Computed values

Calculations on H migration by the interstitial mechanism in Pd2Si in P-62m with PBEsol on rescaled r²SCAN geometries (remark: not checked against measurements) yield a classical (001) in-plane migration barrier (no ZPE) of 0.20 eV and a ZPE-corrected (001) in-plane migration barrier (ZPE from r2SCAN) of 0.12 eV.
With scalar-relativistic ωB97M-V, we obtain for the Br + Y system (two neutral atoms in free space) (lowest state found, E(AB) − E(A) − E(B)) (remark: not checked against measurements) an interaction potential at an internuclear distance of 1.3 Å of 57.47 eV, an interaction potential at an internuclear distance of 1.4 Å of 38.54 eV, an interaction potential at an internuclear distance of 1.5 Å of 25.00 eV, an interaction potential at an internuclear distance of 1.6 Å of 15.58 eV, an interaction potential at an internuclear distance of 1.8 Å of 4.332 eV and an interaction potential at an internuclear distance of 2 Å of -1.137 eV.
With ωB97M-V//ωB97X-D3(BJ), we obtain for gaseous Ir(MeCp)(cod) (name: (1,5-cyclooctadiene)(methylcyclopentadienyl)iridium) a C 2p AO contribution to the ionized MO (vertical ionization) of 71 %, an Ir 5d AO contribution to the ionized MO (vertical ionization) of 20 %, a H 1s AO contribution to the ionized MO (vertical ionization) of 5 % and an RMS radius of the vertically ionized orbital of 2.3 Å.
With PBEsol, we obtain for (Be, Si)-codoped w-GaN with Be on 12.5% and Si on 12.5% of cation sites (no applied stress, one SQS realization with cell contents Ga$_{36}$Be$_{6}$Si$_{6}$N$_{48}$) (remark: not checked against measurements) an ε$_{⊥}$(0) relative to c at fixed strain of 10.29 and a static dielectric constant along c at fixed strain of 11.66.
Calculations on the H–vacancy complex (H$_\text{i}$–v$_\text{O}$) in monoclinic HZO (HfZrO$_{4}$) in Pc (spin-1/2 center of approximate C1 symmetry in the -2 charge state, on the O site bonded to 1 Hf and 2 Zr (mean bond length 2.11 Å), polar o-phase, Hf and Zr ordered on alternate (001) planes) with PBEsol on HSE06 geometries yield a total spin population on the H atoms of 0.11 electrons, a total spin population on the Hf atoms of 0.04 electrons, a total spin population on the O atoms of 0.23 electrons and a total spin population on the Zr atoms of 0.63 electrons.
With scalar-relativistic r²SCAN, we obtain for the La + W system (two neutral atoms in free space) (lowest state identified, spin-unrestricted SCF) an expectation value of the total spin-squared operator S² at r = 1.5 Å of 0.75, an expectation value of the total spin-squared operator S² at r = 1.6 Å of 0.75, an expectation value of the total spin-squared operator S² at r = 1.8 Å of 1.51, an expectation value of the total spin-squared operator S² at r = 2 Å of 1.77 and an expectation value of the total spin-squared operator S² at r = 2.2 Å of 3.90.
Calculations on the CHCO* fragmentation step giving CH* + CO* on an Ni(111) slab with harmonic transition-state theory on RPBE//rev-vdW-DF2 yield a log10 of the forward rate constant in s⁻¹ at 200 °C of 10.9, a log10 of the forward rate constant in s⁻¹ at 300 °C of 11.4, a log10 of the forward rate constant in s⁻¹ at 400 °C of 11.7 and a lg(k$_{rev}$/s⁻¹) at 300 °C, site-normalised, unit coverages of 3.0.
Calculations on a Cl atom (bonded to 3 Co of the surface) of the adsorbed product of the step HfCl4 → HfCl3* + Cl* on uncovered (0001) face of cobalt (at a coverage of 1.19/nm²) with RPBE ΔSCF on r²SCAN+rVV10 geometries (remark: its lab check passed, but had no case like this; the product may have lower forms) yield a Cl 2p3/2 core-electron binding energy (CEBE) from E$_{F}$ on a scale anchored to one measured line of 198.66 eV.
With ωB97M-V//ωB97X-D3(BJ), we obtain for the gas-phase dissociative electron attachment e⁻ + TaF5(py) → TaF4(py)⁻ + F (py: pyridine) (remark: not checked against measurements; a ground state's spin is unsure; spin-contaminated) a thermochemical reaction threshold ΔE(0 K) of 5.24 eV.
With r²SCAN + a Boltzmann size-effect model, we obtain for tetragonal Zr$_{2}$Al intermetallic in I4/mcm (Fuchs–Sondheimer p = 0, no grain-boundary scattering, averaged over orientations) (remark: not checked against measurements; its bulk resistivity comes from a calculation that missed its lab check) a ρ$_{film}$ (5 nm, 295 K) of 58.9 uOhm cm, a ρ$_{film}$ (10 nm, 295 K) of 51.8 uOhm cm, a ρ$_{film}$ (20 nm, 295 K) of 48.4 uOhm cm and a ρ$_{film}$ (50 nm, 295 K) of 46.6 uOhm cm.
With optB88-vdW//rev-vdW-DF2, we obtain for the reaction AlCpI* → AlI* + (Cp)* on Al/Rh-terminated RhAl(110) (remark: this method puts whole depositions too far uphill) a ΔE of reaction with adsorbates at infinite separation of 0.00 eV.
Calculations on an interstitial O$_{2}$ molecule in a-InGaO with In:Ga = 1:2 (next to a void, where at charge 0 it settles as molecular O$_{2}$ in the triplet state, both O atoms lacking bonds to metal cations) with HSE06 (remark: a learned potential made the glass; not checked against measurements, and a related check on crystals missed; one site in one model; includes a lasting rearrangement of the glass) yield an E$_{c}$ − ε(2−/0) of 1.02 eV and an E$_{c}$ − ε(2−/−) of 0.90 eV.